TiW(111) (Fd3̄m) [bcc (111)] on a LaCu₂(0001) (P6/mmm) substrate by r2SCAN+rVV10 => work of separation 4.26 J/m², shortest distance across 2.53 Å, contact potential -1.01 eV
crystalline Ta₃W gate on a-ZrO₂ by r2SCAN (remark: a learned potential made the glass; this method failed its lab check) => effective work function 3.616 eV